zinc-blende BN, C_N-O_N pair, charge +1, spin 1/2, about C1 symmetry, nucleus: B with 3 N at 1.56 to 1.59 Å and 1 C at 1.57 Å, 1.57 Å from the atom with the most spin | DFT-HSE06 (remark: in a test radical the isotropic part was over 25% off the all-electron value) | isotropic ¹¹B hyperfine coupling constant -11.0 MHz | dipolar hyperfine coupling T of ¹¹B (A∥ = a_iso + 2T) 2.17 MHz
wurtzite GaN (No. 186), B_Ga-Fe_Ga pair, charge +1, spin 3, about C1 symmetry, nucleus: B with 3 N at 1.52 to 1.53 Å, part of the defect, 3.16 Å from the atom with the most spin | r2SCAN on HSE06 geometries (remark: a state with opposed spins is lower; not HSE06's ground state; in a test radical the isotropic part was over 25% off the all-electron value) | isotropic ¹¹B hyperfine coupling constant 1.26 MHz | dipolar hyperfine coupling T of ¹¹B (A∥ = a_iso + 2T) 0.62 MHz
beta-Si₃N₄ (No. 176), Al_Si-B_Si pair, charge -1, spin 1/2, about Cs symmetry, nucleus: B with 4 N at 1.59 to 1.63 Å, part of the defect, 1.63 Å from the atom with the most spin | PBEsol on HSE06 geometries | isotropic ¹¹B hyperfine coupling constant -13.4 MHz | dipolar hyperfine coupling T of ¹¹B (A∥ = a_iso + 2T) 1.67 MHz | e²qQ/h for ¹¹B 0.18 MHz | spin density integrated over the atom's Voronoi cell -0.006 electrons
sinoite (Si₂N₂O), Al_Si-B_Si pair, charge +1, spin 3/2, about C1 symmetry, nucleus: B with 1 O at 1.43 Å and 3 N at 1.54 to 1.66 Å, part of the defect, 1.59 Å from the atom with the most spin | DD-PBE0 on HSE06 geometries | isotropic ¹¹B hyperfine coupling constant -12.0 MHz | dipolar hyperfine coupling T of ¹¹B (A∥ = a_iso + 2T) 0.64 MHz | spin density integrated over the atom's Voronoi cell -0.023 electrons